SrCa2Au [P4mm], neutral Au-on-Ca antisite (next to 4 Au, 8 Ca and 1 Sr), 32-atom cell, from the pure elements / rMS-RPBEl (remark: doubtful: it includes the strain energy of another functional's geometry) / formation enthalpy -0.22 eV
Al2Pt3Sc [P6_3/mmc], neutral Sc_Al defect, 48-atom cell, from the pure elements / r2SCAN+rVV10 / formation enthalpy 0.13 eV
TaTiO4 [P2_1/c], neutral Vac_O defect (next to 1 Ta and 2 Ti), 36-atom cell, from the pure elements / hybrid DFT (HSE06) (remark: doubtful: it includes the strain energy of another functional's geometry) / formation enthalpy 7.79 eV
NiMgSi [I4/mmm], neutral Vac_Ni defect, 30-atom cell, from the pure elements / DFT (PBEsol) / formation enthalpy 1.28 eV
SnHg2GeAs4 [I-4], neutral Vac_Ge defect, 32-atom cell, from the pure elements / DFT (LDA) (remark: doubtful: it includes the strain energy of another functional's geometry) / formation enthalpy 2.24 eV
ordered ZnS0.75Te0.25 [P-4m2], neutral Vac_S defect (site 2 of 2), 32-atom cell, from the pure elements / DFT (LDA) (remark: doubtful: it includes the strain energy of another functional's geometry) / formation enthalpy 4.23 eV
Ti5FeN6 [C2/m], neutral Fe-on-Ti antisite (site 3 of 3), 36-atom cell, from the pure elements / DFT (PBEsol) (remark: not the ground state) / formation enthalpy 4.22 eV
SnHfS2Te2 [P3m1], neutral Vac_Te defect (site 2 of 4), 36-atom cell, from the pure elements / optB88-vdW (remark: doubtful: it includes the strain energy of another functional's geometry) / formation enthalpy 2.91 eV
RhIr [Pmmn], neutral Vac_Ir defect, 32-atom cell, Ir-rich / DFT (LDA) (remark: doubtful: it includes the strain energy of another functional's geometry) / formation enthalpy 2.78 eV
GaIn7P4As4 [Pmm2], neutral O_i defect, 32-atom cell, from the pure elements / DFT (LDA) (remark: doubtful: it includes the strain energy of another functional's geometry) / formation enthalpy -1.77 eV
PdCu2Se4 [Imma], neutral Cu-on-Se antisite (next to 2 Cu and 2 Pd), 28-atom cell, from the pure elements / DFT (r2SCAN) / formation enthalpy 1.55 eV
Ti2TaMo2 [R-3m], neutral Ta-on-Ti antisite, 35-atom cell, from the pure elements / MACE-MPA-0 (machine-learned potential) / formation enthalpy 0.00 eV
BaPtN [P42/mmc], neutral N vacancy, 24-atom cell, from the pure elements / hybrid DFT (HSE06) (remark: doubtful: it includes the strain energy of another functional's geometry) / formation enthalpy 1.79 eV
Mg2GeO4 [R-3], neutral Mg vacancy (site 2 of 2), 42-atom cell, from the pure elements / BEEF-vdW (remark: doubtful: it includes the strain energy of another functional's geometry) / formation enthalpy 8.47 eV
BeSr2P2 [Cmc2_1], neutral P_Be defect, 30-atom cell, from the pure elements / r2SCAN+D4+SOC (remark: doubtful: it includes the strain energy of another functional's geometry) / formation enthalpy 1.02 eV
AlGa3As2Sb2 [C2], neutral Vac_Ga defect (site 2 of 2), 32-atom cell, from the pure elements / r2SCAN+D4+SOC (remark: doubtful: it includes the strain energy of another functional's geometry) / formation enthalpy 2.95 eV
Al3Ga3PAs5 [P1], neutral Al_i defect, 24-atom cell, from the pure elements / DFT (PBEsol) (remark: doubtful) / formation enthalpy 2.24 eV
SnCr4Se8 [R-3m], neutral Vac_Se defect (site 2 of 2), 26-atom cell, from the pure elements / MACE-MPA-0 (machine-learned potential) (remark: doubtful: the cells may differ in a second way, such as a distortion that only some of them made, so their differences needn't come from the stated change) / formation enthalpy 1.73 eV
Mo3WS4Te4 [P-6m2], neutral S_Te defect (site 2 of 2), 48-atom cell, from the pure elements / BEEF-vdW (remark: doubtful: it includes the strain energy of another functional's geometry) / formation enthalpy -1.41 eV
ZnCuCsSe2 [Cmme], neutral Cu_i defect, 30-atom cell, from the pure elements / DFT (r2SCAN) / formation enthalpy 1.99 eV
Al5Mg7Ba [Cm], neutral Vac_Mg defect (next to 6 Al, 1 Ba and 7 Mg), 26-atom cell, from the pure elements / DFT (PBEsol) / formation enthalpy 1.07 eV
RuCu5 [C2/m], neutral Cu vacancy (next to 12 Cu), 30-atom cell, Ru-rich / MACE-MPA-0 (machine-learned potential) / formation enthalpy 1.15 eV
TiTe [I41md], neutral Te interstitial, 36-atom cell, Te-rich / rSCAN (remark: doubtful: it includes the strain energy of another functional's geometry) / formation enthalpy 5.38 eV
AuSb2F12 [P-1], neutral Cu_i defect, 30-atom cell, from the pure elements / HSE06+D3(BJ) (remark: doubtful: it includes the strain energy of another functional's geometry) / formation enthalpy -1.87 eV